First-principles data

We ran HSE06-D3(BJ)//r2SCAN+rVV10 with a ωB97M-V cluster correction on the etch step (*Si)SiH3 + *Ge-H → *Si + *Ge + SiH4(g) (SiH4 leaving, with a neighbour's H; once the site has reacted with 2 H2) on Si0.5Ge0.5(100)-(2×1), with one H on each dimer atom (at the Si that starts bonded to H at 1.48, H at 1.48, H at 1.49 and Si at 2.35 Å, whose 2.35 Å bond breaks, 1.22 nm² cell) (remark: r2SCAN+rVV10 missed its lab check on barriers; may include the relief of strain in an etched pit; one random arrangement of the alloy) and found that its E(TS) − E(adsorbed products) is 0.31 eV.

When the ligand transfer F* + Hacac → acac* + HF, which hands acac to a top Zr atom (originally bonded to 5 F and 3 O) on surface-fluorinated monoclinic ZrO2(-111) (F coverage: 18.0 atoms/nm²) (simulation cell with a 1.33 nm² cross-section parallel to the surface) is calculated with RPBE//r2SCAN+rVV10 (remark: r2SCAN+rVV10 missed its lab check on barriers; other bonds change too; the barrier may be largely the molecule's release from another site; the starting site has a lower form; the surface is metastable, as it has a lower form), the reverse reaction barrier with the products still adsorbed is 0.59 eV and the overall energy barrier, desorption included (largest energy rise from any state to any later state) is 1.66 eV.

We ran r2SCAN+rVV10 on the etch step *Hf + *OH + HF(g) → *Hf-F + H2O(g) (HF turning OH into H2O) on hydroxyl-terminated m-HfO2(-111) with 2.3 terminal and 2.3 bridging OH groups per nm² (simulation cell with a 1.31 nm² cross-section parallel to the surface) (remark: not checked against measurements; a barrierless path may exist; a higher saddle may lie on the way; a lower path may exist; the saddle covers only a later part of the step; the saddle covers only part of the step) and found that its reverse reaction barrier with the products still adsorbed is 0.08 eV.

When host Si-O bond close to the interface of an amorphous HfO2 film on amorphous SiO2 (1.3 Å into the amorphous SiO2 from interface 1, total charge 0, reaction: Si-O + H2 → Si-H + H-O) is calculated with HISS (remark: one path at one site in one model; the products have a lower arrangement; not checked against measurements), the back-reaction barrier, Eb,rev is 1.08 eV and the energy of reaction (final minus initial state) is 3.08 eV.

We ran hybrid DFT (HSE06) on near-interfacial V_O in an amorphous HfO2/InGaZn4O7 bilayer, both layers amorphous (2.7 Å into the amorphous InGaZn4O7 from interface 1, total charge +1, reaction: H in the O vacancy → the vacancy + H on a nearby anion) (remark: one path at one site in one model; not checked against measurements) and found that its back-reaction barrier, Eb,rev is 1.06 eV.

When the etch step (*Ge)2(*GeH)SiF + HF(g) + H2O(g) → (*Ge)(*GeH)SiF2 + *GeH + H2O(g) (HF breaking the Si-Ge back bond, with H2O as the proton's relay; Ge in place of three of the site's Si neighbours) on Si(100)(2×1)-H, one H atop each dimer atom (simulation cell with a 1.18 nm² cross-section parallel to the surface) is calculated with r2SCAN+rVV10 (remark: this method missed its lab check on barriers; a higher saddle may lie on the way; the saddle covers only a later part of the step; the saddle covers only part of the step), the reverse reaction barrier with the products still adsorbed is 1.24 eV.

We ran RPBE//r2SCAN+rVV10 on the etch step *InCl2 + Cl2(g) → *InCl2-Cl + Cl (on 1 As and 1 In) (Cl2 splitting its Cl-Cl bond; once the site has reacted with 2 Cl2) on bare In0.5Ga0.5As(110) (1.46 nm² cell) (remark: not checked against measurements; a barrierless path may exist; a lower path may exist; a surface atom is also pulled from its site; the alloy is an ordered stand-in; the reacting atom has left the lattice; the saddle may be that of another motion) and found that its transition-state energy relative to the final state, ETS − EFS is 1.72 eV.

When a Ge dangling bond (backed by three Ge) near the interface of GeO2 on Ge(001) (1.5 Å into the Ge from interface 2, total charge +1, reaction: Ge-H → bare Ge + H in a nearby bond) is calculated with hybrid DFT (HSE06) (remark: one path at one site in one model; more than one step, with one saddle converged; the products have a lower arrangement; a carrier stays in the bands, so the reacting atoms have another charge; not checked against measurements), the back-reaction barrier, Eb,rev is 0.48 eV.

We ran HSE06-D3(BJ)//r2SCAN+rVV10 on the etch step *GaF + HF(g) → *GaF-F + H (on 1 N) (HF splitting its H-F bond) on GaN(0001), with three F for every four top Ga atoms (N site with initial N–Ga bond lengths of 1.95, 1.95, 1.95 and 1.97 Å, cell area 1.05 nm²) (remark: not checked against measurements; a higher saddle may lie on the way; a lower path may exist; the polar slab has an unscreened field; the saddle covers only a later part of the step; the saddle covers only part of the step) and found that its transition-state energy relative to the final state, ETS − EFS is 0.70 eV.

When an O vacancy near the interface of amorphous SiO2 on amorphous InGaZnO4 (model 2) (6.4 Å into the amorphous InGaZnO4 from interface 2, total charge 0, reaction: the O vacancy + H2 → 2 H on its cations) is calculated with RPBE (remark: one path at one site in one model; not checked against measurements), the back-reaction barrier, Eb,rev is 1.08 eV.

We ran HISS on the •Ga≡N3 defect near the interface of SiO2 on polar-face GaN (0.7 Å into the GaN from interface 1, the Ga face, (0001), of GaN against SiO2, total charge 0, reaction: among the atoms of Ga• + HCl, a step that breaks O-H and forms Ga-Cl) (remark: one path at one site in one model; a more direct path may be much lower; an end point may not be fully relaxed; the end is hardly a minimum; the products have a lower arrangement; no saddle lies above both ends; not checked against measurements) and found that its back-reaction barrier, Eb,rev is 0.00 eV.

We ran HSE06-D3(BJ)//r2SCAN+rVV10 on the reaction C3H8(g) → CH(CH3)2* + H* (dissociative adsorption) at two neighbouring atoms of a step's edge (bare Si and bare Si) on stepped 4H-SiC(000-1) surface with bilayer steps, H-terminated except at the reaction site (cell cross-section 2.62 nm² parallel to the surface) (remark: r2SCAN+rVV10 missed its lab check on barriers; a spin crossing wasn't calculated) and found that its reverse barrier height Eb,rev is 3.20 eV.

We ran HISS on an O vacancy near the interface of amorphous HfO2 on amorphous InGa3Zn2O8 (0.1 Å into the amorphous HfO2 from interface 2, total charge +1, reaction: H in the O vacancy → the vacancy + H on a nearby anion) (remark: one path at one site in one model; the products have a lower arrangement; not checked against measurements) and found that its back-reaction barrier, Eb,rev is 0.29 eV and its energy of reaction (final minus initial state) is 1.25 eV.

We ran r2SCAN+rVV10 on the etch step CCl4(g) → CCl3 (on 2 Pd) + Cl (on 3 Pd), where the CCl3 is held only through its Cl, with no bond from its C to the surface (CCl4 breaking its C-Cl bond) on pristine Pd(111) surface (simulation cell with a 1.05 nm² cross-section parallel to the surface) (remark: not checked against measurements; a barrierless path may exist; a far lower form of the product probably exists; r2SCAN+rVV10's magnetism here may be an artefact) and found that its transition-state energy relative to the final state, ETS − EFS is 0.44 eV.

When the •Si≡O3 defect near the interface of SiO2 on Si-strained Si0.75Ge0.25(001) (3.6 Å into the amorphous SiO2 from interface 2, total charge 0, reaction: Si• + H2 → Si-H + H) is calculated with LC-ωPBE (remark: one path at one site in one model; the products have a lower arrangement; the same calculation in HSE06 missed its lab check), the back-reaction barrier, Eb,rev is 0.27 eV and the energy of reaction (final minus initial state) is 0.27 eV.

When the etch step *TiF2 + *O + HF(g) + H2O(g) → *TiF2-F + *O-H + H2O(g) (HF splitting its H-F bond over TiF2 and O, with H2O as the proton's relay) on fluorinated anatase TiO2(101), with 5.2 terminal F and 5.2 bridging F per nm² (1.16 nm² cell) is calculated with rev-vdW-DF2//r2SCAN+rVV10 (remark: not checked against measurements; a higher saddle may lie on the way; the product is barely a minimum; the saddle covers only a later part of the step; the saddle covers only part of the step), the reverse reaction barrier with the products still adsorbed is 0.04 eV.

When silicon dangling bond with two Si neighbors and one O neighbor, near the interface between Si(001) and HfSiO4 (0.6 Å into the Si from interface 2, the lower (001) face of Si against HfSiO4, total charge +1, reaction: Si-H + H on an anion → bare Si + H2) is calculated with hybrid DFT (HSE06) (remark: one path at one site in one model; this method missed its lab check), the back-reaction barrier, Eb,rev is 0.11 eV.

When the etch step (*N)3Si(NH2) + HF(g) + H2O(g) → (*N)3SiF + H2O(g) + NH3(g) (HF replacing NH2, with H2O as the proton's relay) on a-Si3N4 surface at coverages of 4.3 nm⁻² for NH2 and 4.3 nm⁻² for NH (Si site with initial Si-N bond lengths of 1.72, 1.75, 1.77 and 1.77 Å, cleavage of the 1.72 Å bond, 1.16 nm² surface cell) is calculated with rev-vdW-DF2//r2SCAN+rVV10 (remark: r2SCAN+rVV10 missed its lab check on barriers; a barrierless path may exist; a higher saddle may lie on the way; its edge-sharing tetrahedra may be unusually reactive; one patch of a glass that a learned potential made; one site of one small amorphous model; the saddle covers only a later part of the step; the saddle covers only part of the step; the surface is metastable, as it has a lower form), the E(TS) − E(adsorbed products) is 1.25 eV.

We ran DFT (r2SCAN) on a Ge dangling bond (backed by three Ge) near the interface of Al2O3 on Ge(001) (0.7 Å into the Ge from interface 1, the upper (001) face of Ge against Al2O3, total charge 0, reaction: among the atoms of Ge• + HF, a step that breaks Ge-Ge and O-H and forms Ge-H and Ge-O) (remark: one path at one site in one model; a more direct path may be much lower; the end is hardly a minimum; not checked against measurements) and found that its back-reaction barrier, Eb,rev is 0.03 eV.

When an O vacancy near the interface of SiO2 on the polar faces of 4H-SiC (0.4 Å into the amorphous SiO2 from interface 2, the C face, (000-1), of 4H-SiC against SiO2, total charge +1, reaction: among the atoms of Si-H-C, a step that breaks C-H and forms C-Si and O-H) is calculated with hybrid DFT (HSE06) (remark: one path at one site in one model; a more direct path may be much lower; the products have a lower arrangement; not checked against measurements), the back-reaction barrier, Eb,rev is 0.39 eV.

We ran hybrid DFT (HSE06) on a near-interface Ge dangling bond with two Si and one Ge back-bonds at SiO2 on strain-relaxed Si0.25Ge0.75(001) (0.9 Å into the Si0.25Ge0.75 from interface 1, total charge +1, reaction: Ge-H + H on an anion → bare Ge + H2) (remark: one path at one site in one model; this method missed its lab check) and found that its back-reaction barrier, Eb,rev is 0.48 eV.

When an N dangling bond (backed by two Si and one Ga) near the interface of Si3N4 on the polar faces of Al0.25Ga0.75N (1.5 Å into the amorphous Si3N4 from interface 1, the metal face, (0001), of Al0.25Ga0.75N against Si3N4, total charge 0, reaction: N• + H2 → N-H + H) is calculated with RPBE (remark: one path at one site in one model; the released atom ends up bonded, not free; more than one step, with one saddle converged; not checked against measurements), the back-reaction barrier, Eb,rev is 2.23 eV.

When near-interfacial V_O in an amorphous Y2O3/SiO2 bilayer, both layers amorphous (0.7 Å into the amorphous Y2O3 from interface 1, total charge +1, reaction: H in the O vacancy → the vacancy + H on a nearby anion) is calculated with DFT (r2SCAN) (remark: one path at one site in one model; the products have a lower arrangement; not checked against measurements), the back-reaction barrier, Eb,rev is 0.82 eV and the energy of reaction (final minus initial state) is 2.03 eV.

When an O vacancy near the o-Hf0.5Zr0.5O2(100)/a-Al2O3 interface (0.7 Å into the amorphous Al2O3 from interface 1, total charge +2, reaction: H in the O vacancy + H on a nearby anion → the vacancy + H2) is calculated with hybrid DFT (HSE06) (remark: one path at one site in one model; not checked against measurements), the back-reaction barrier, Eb,rev is 0.21 eV.

When a vacant O site near the amorphous HfO2/monolayer MoS2 interface (1.1 Å into the amorphous HfO2 from interface 1, total charge +2, reaction: H in the O vacancy + H on a nearby anion → the vacancy + H2) is calculated with r2SCAN+rVV10 (remark: one path at one site in one model; may include a change elsewhere in the stack; not checked against measurements), the back-reaction barrier, Eb,rev is 1.12 eV.

We ran HISS on a regular O atom near the interface of amorphous Al2O3 on β-Ga2O3(-201) (3.4 Å into the amorphous Al2O3 from interface 1, total charge +1, reaction: O-H → H on another O, sought towards the channel's middle) (remark: one path at one site in one model; not checked against measurements) and found that its back-reaction barrier, Eb,rev is 0.12 eV.

When the reaction O-Sn(NMe2)3* → O-Sn(NMe2)(NMeCH2)* + HNMe2 (hydrogen transfer between ligands; following O-H* + Sn(NMe2)4 → O-Sn(NMe2)3* + HNMe2; the grafted Sn is bonded to one O of the surface) on α-cristobalite SiO2(101) with 4.9 single silanols per nm² (1.63 nm² cell) is calculated with r2SCAN+rVV10 (remark: not checked against measurements; a lower path may exist; other bonds change too), the reverse activation barrier measured from the adsorbed final state is 2.30 eV.

We ran HISS on a Si dangling bond (backed by three Si, a centre of the Pb family) near the interface of Si4O5N2 on Si(001) (0.9 Å into the Si from interface 1, total charge 0, reaction: Si-H + HF → Si-F + H2) (remark: one path at one site in one model; not checked against measurements) and found that its back-reaction barrier, Eb,rev is 2.12 eV.

When the reaction BH3(g) → BH2* + H* (dissociative adsorption; BH2 goes to the As atom and H to the Si atom) at the two atoms of one dimer (bare Si and bare As) on clean Si(001)-(2×1) (cell cross-section 2.36 nm² parallel to the surface) is calculated with r2SCAN+rVV10 (remark: this method missed its lab check on barriers; a barrierless path may exist; a higher saddle may lie on the way; other bonds change too; the saddle may be that of another motion), the reverse barrier height Eb,rev is 0.72 eV.

When a Si dangling bond with three Si back-bonds in the near-interface region of Si(001) covered by HfO2 (0.6 Å into the Si from interface 1, the upper (001) face of Si against HfO2, total charge 0, reaction: among the atoms of Si• + HF, a step that breaks Si-Si, Hf-F and O-H and forms Si-F, Si-H and O-Hf) is calculated with RPBE (remark: one path at one site in one model; a more direct path may be much lower; an end point may not be fully relaxed; more than one step, with one saddle converged; the path dips below its end; not checked against measurements), the back-reaction barrier, Eb,rev is 1.37 eV.

When near-interfacial V_O in an amorphous Al2O3/SiO2 bilayer, both layers amorphous (2.1 Å into the amorphous Al2O3 from interface 1, total charge +1, reaction: H in the O vacancy → the vacancy + H on a nearby anion) is calculated with hybrid DFT (HSE06) (remark: one path at one site in one model; the products have a lower arrangement; not checked against measurements), the back-reaction barrier, Eb,rev is 0.46 eV and the energy of reaction (final minus initial state) is 2.50 eV.

When a Si dangling bond (three O back bonds) near the SiO2/Si(001) interface (model 4) (3.3 Å into the amorphous SiO2 from interface 1, total charge 0, reaction: Si• + H2 → Si-H + H) is calculated with LC-ωPBE (remark: one path at one site in one model; the products have a lower arrangement; the same calculation in HSE06 missed its lab check), the back-reaction barrier, Eb,rev is 0.35 eV and the energy of reaction (final minus initial state) is 0.21 eV.